Simulation summary

## diamond (C), substitutional Mn atom, charge state -1
PBEsol (partly with r2SCAN force constants) + T-matrix results
remark: not checked against measurements; from a small supercell, whose images affect the defect strongly
lowest resonant phonon-scattering frequency, sharp or broad, from the scattering phase shifts: 8.5 THz

## monoclinic Ga₂O₃, B at the Ga position, B replacing tetrahedral Ga, relaxed off-site geometry, charge state 0
r2SCAN + T-matrix results
remark: not checked against measurements
lowest resonant phonon-scattering frequency, sharp or broad, from the scattering phase shifts: 5.8 THz

## 3C-SiC (No. 216), Zn at the C position, relaxed off-site Zn, interstitial–vacancy-like configuration, defect charge +4
PBEsol (partly with r2SCAN force constants) + T-matrix results
remark: not checked against measurements; the defect's scattering is probably a little low; a charged defect's resonance can depend on the cell's size; from a small supercell, whose images affect the defect strongly
lowest resonant phonon-scattering frequency, sharp or broad, from the scattering phase shifts: 3.2 THz

## ZnInGaO4 (R3m), La on Ga's site, ordered model, neutral
PBEsol (partly with r2SCAN force constants) + T-matrix results
remark: not checked against measurements; the real, disordered material conducts heat much less well
lowest resonant phonon-scattering frequency, sharp or broad, from the scattering phase shifts: 1.9 THz

## AlN, Ti at the Al position, zero net charge, N↑ − N↓ = 1
r2SCAN + T-matrix results
remark: not checked against measurements; leaves out scattering by the defect's spin or reorientation
lowest resonant phonon-scattering frequency, sharp or broad, from the scattering phase shifts: 4.4 THz

## Si, substitutional F atom, charge-neutral, 1 unpaired spin, F relaxed off-center to an interstitial-like position next to a vacancy
r2SCAN + T-matrix results
remark: not checked against measurements; leaves out scattering by the defect's spin or reorientation; rough, as its spin state depends on the k-points; rough, as an atom is too loosely held to be harmonic
lowest resonant phonon-scattering frequency, sharp or broad, from the scattering phase shifts: 2.1 THz

## zinc-blende InP (F-43m), Sb on In's site, neutral
r2SCAN + T-matrix results
remark: not checked against measurements
lowest resonant phonon-scattering frequency, sharp or broad, from the scattering phase shifts: 1.3 THz

## zinc-blende GeSi, Hf at the Ge position, ordered cell, q = 0, Hf relaxed off-site
PBEsol (partly with r2SCAN force constants) + T-matrix results
remark: not checked against measurements; from a small supercell, whose images affect the defect strongly; the real, disordered material conducts heat much less well
lowest resonant phonon-scattering frequency, sharp or broad, from the scattering phase shifts: 1.7 THz

## ZnO, Zr at the Zn position, charge state +2
r2SCAN + T-matrix results
remark: not checked against measurements; the defect's scattering is probably a little low; a charged defect's resonance can depend on the cell's size; the change in the bonds probably reaches beyond the atoms calculated
lowest resonant phonon-scattering frequency, sharp or broad, from the scattering phase shifts: 1.5 THz

## zinc-blende AlP (No. 216), Ni interstitial, charge state q = 0
PBEsol (partly with r2SCAN force constants) + T-matrix results
remark: not checked against measurements
lowest resonant phonon-scattering frequency, sharp or broad, from the scattering phase shifts: 1.8 THz

## alpha-Al₂O₃ (No. 167), Fe at the Al position, neutral defect with 5 unpaired electrons
PBEsol (partly with r2SCAN force constants) + T-matrix results
remark: not checked against measurements; leaves out scattering by the defect's spin or reorientation
lowest resonant phonon-scattering frequency, sharp or broad, from the scattering phase shifts: 5.8 THz

## beta-Si3N4 (P63/m), Fe on Si's site, charge -1, 5 unpaired electrons
r2SCAN + T-matrix results
remark: not checked against measurements; the defect's scattering is probably a little low; a charged defect's resonance can depend on the cell's size; leaves out scattering by the defect's spin or reorientation; this method makes the pure crystal's conductivity far too high
lowest resonant phonon-scattering frequency, sharp or broad, from the scattering phase shifts: 5.3 THz

## GaN, Si at the N position, zero net charge, N↑ − N↓ = 1
HSE06 (partly with r2SCAN force constants) + T-matrix results
remark: not checked against measurements; leaves out scattering by the defect's spin or reorientation; the change in the bonds probably reaches beyond the atoms calculated; from a small supercell, whose images affect the defect strongly
lowest resonant phonon-scattering frequency, sharp or broad, from the scattering phase shifts: 2.9 THz

## zinc-blende AlAs (F-43m), C on Al's site, charge +1
PBEsol (partly with r2SCAN force constants) + T-matrix results
remark: not checked against measurements; the defect's scattering is probably a little low; a charged defect's resonance can depend on the cell's size
lowest resonant phonon-scattering frequency, sharp or broad, from the scattering phase shifts: 4.2 THz

## InN, Fe interstitial, net charge: +2, number of unpaired electrons: 4
r2SCAN + T-matrix results
remark: not checked against measurements; the defect's scattering is probably a little low; a charged defect's resonance can depend on the cell's size; leaves out scattering by the defect's spin or reorientation
lowest resonant phonon-scattering frequency, sharp or broad, from the scattering phase shifts: 4.6 THz

## diamond-cubic Ge (Fd-3m), Ca on Ge's site, charge -2, Ca relaxed off the site, like an interstitial beside a vacancy
HSE06 (partly with r2SCAN force constants) + T-matrix results
remark: not checked against measurements; from a small supercell, whose images affect the defect strongly
lowest resonant phonon-scattering frequency, sharp or broad, from the scattering phase shifts: 1.5 THz

## c-BN, nitrogen monovacancy (V_N), charge state +1
r2SCAN + T-matrix results
remark: not checked against measurements; the defect's scattering is probably a little low; a charged defect's resonance can depend on the cell's size; a lower structure may have been missed; this charge state may not be the stable one
lowest resonant phonon-scattering frequency, sharp or broad, from the scattering phase shifts: 12 THz

## bromellite (BeO), Li interstitial, charge state +1
HSE06 (partly with r2SCAN force constants) + T-matrix results
remark: not checked against measurements; the defect's scattering is probably a little low; a charged defect's resonance can depend on the cell's size
lowest resonant phonon-scattering frequency, sharp or broad, from the scattering phase shifts: 14 THz

## InAs, B interstitial, charge state +1
HSE06 (partly with r2SCAN force constants) + T-matrix results
remark: not checked against measurements; the defect's scattering is probably a little low; a charged defect's resonance can depend on the cell's size; from a small supercell, whose images affect the defect strongly
lowest resonant phonon-scattering frequency, sharp or broad, from the scattering phase shifts: 1.3 THz

## argutite (GeO₂), Hf at the Ge position, charge state q = 0
r2SCAN + T-matrix results
remark: not checked against measurements
lowest resonant phonon-scattering frequency, sharp or broad, from the scattering phase shifts: 2.0 THz

## MgO, Se at the O position, charge state q = 0
PBEsol (partly with r2SCAN force constants) + T-matrix results
remark: not checked against measurements
lowest resonant phonon-scattering frequency, sharp or broad, from the scattering phase shifts: 4.9 THz

## c-In₂O₃, Se at the O position, charge state q = 0
HSE06 (partly with r2SCAN force constants) + T-matrix results
remark: not checked against measurements
lowest resonant phonon-scattering frequency, sharp or broad, from the scattering phase shifts: 2.2 THz

## cubic BAs (F-43m), Sb on B's site, charge +1, 1 unpaired electron
r2SCAN + T-matrix results
remark: not checked against measurements; leaves out scattering by the defect's spin or reorientation
lowest resonant phonon-scattering frequency, sharp or broad, from the scattering phase shifts: 1.8 THz

## GaP, H interstitial, charge state -1
PBEsol (partly with r2SCAN force constants) + T-matrix results
remark: not checked against measurements; the defect's scattering is probably a little low; a charged defect's resonance can depend on the cell's size
lowest resonant phonon-scattering frequency, sharp or broad, from the scattering phase shifts: 1.6 THz

## ZnTe, zinc monovacancy (V_Zn), charge state -2
r2SCAN + T-matrix results
remark: not checked against measurements; the defect's scattering is probably a little low; a charged defect's resonance can depend on the cell's size; a lower structure may have been missed; this charge state may not be the stable one
lowest resonant phonon-scattering frequency, sharp or broad, from the scattering phase shifts: 2.4 THz